Computed values

Within PBEsol, the point defect Ge_Si (next to 4 Hf and 4 Si) in C49 HfSi₂ in No. 63 (dopant: Ge, 12.5%) is found to have an a-axis length of 3.675 Å, a lattice constant b of 14.44 Å, a lattice parameter c of 3.657 Å, a mean dopant–neighbour distance over the 8 closest atoms of 2.696 Å and a per-atom volume change ΔV/V_0 of 1.119 %.

Within SevenNet-l3i5 (machine-learned potential), AgAl₄Co in No. 166 is found to have a G_H of 26.63 GPa, a Hill-averaged Young's modulus of 73.51 GPa, a second-order elastic constant C11 of 142.4 GPa, a second-order elastic constant C12 of 89.20 GPa, a second-order elastic constant C13 of 80.04 GPa and a second-order elastic constant C33 of 138.9 GPa.